First-principles data

Task: estimate the r2SCAN+rVV10 result for a neutral Ge atom on C's site in clean diamond(001)-2×1 slab (periodic surface cell, 1.01 nm²).
Answer: Bader charge of the Ge atom (in the fourth atomic layer (between the dimer rows)) 1.67 e, Bader charge of the Ge atom (in the fourth atomic layer (under a dimer row)) 1.69 e, sixth-layer Ge Bader charge 1.70 e and Bader charge of the Ge atom (in the ninth atomic layer) 1.70 e